Simulation summary

With PBEsol, we obtain for rhombohedral Cl3Cs2I3Tl2 (R3m) (biaxial ε∥ = -0.5%, (0001) plane) a strain normal to the (0001) plane of 0.619 %.

Calculations on BeGeS3 (R3m) (-2.4% biaxial strain in the (0001) plane) with PBE+D3(BJ) yield a strain normal to the (0001) plane of 0.873 %.

Calculations on CaHgGeSb2 (P-6m2) (-2.4% biaxial strain in the (0001) plane) with r2SCAN yield a strain normal to the (0001) plane of 6.035 %.

With PBEsol, we obtain for hexagonal HfMoN2 (P-6m2) (biaxial ε∥ = +0.75%, (0001) plane) a strain normal to the (0001) plane of -0.628 %.

Calculations on trigonal AlGaNP (P3m1) (biaxial ε∥ = -3%, (0001) plane) with LDA yield a strain normal to the (0001) plane of 1.970 %.

With PBE+D3(BJ), we obtain for AlB5N6 (R32) (+1% biaxial strain in the (0001) plane) a strain normal to the (0001) plane of -0.020 %.

With LDA, we obtain for hexagonal C2GeTi (P6_3mc) (biaxial ε∥ = +0.8%, (0001) plane) a strain normal to the (0001) plane of -0.449 %.

Calculations on rhombohedral Fe3Ni3Pt (R3m) (biaxial ε∥ = -2.4%, (0001) plane) with PBE yield a strain normal to the (0001) plane of 1.652 %.

Calculations on trigonal C2SiW (P3m1) (biaxial ε∥ = +0.5%, (0001) plane) with PBEsol yield a strain normal to the (0001) plane of -0.291 %.

With PBEsol, we obtain for trigonal CdSSeZn (P3m1) (biaxial ε∥ = -2%, (0001) plane) a strain normal to the (0001) plane of 1.460 %.

Calculations on paraelectric LiNbO3 (R-3c) (biaxial ε∥ = -3%, (0001) plane) with LDA yield a strain normal to the (0001) plane of 2.591 %.

With PBEsol, we obtain for InGaN2 (P3m1) (+1% biaxial strain in the (0001) plane) a strain normal to the (0001) plane of -0.602 %.